PdF₄, (100)-cut slab, around 12 Å in thickness; DFT-PBEsol; IP: 8.64 eV